{"formula": "Ta2Pt2SSe7", "sg": "No. 6", "xc": "PBE+D3(BJ)", "mean distance from Ta to its 8 nearest neighbours [Å]": 2.695}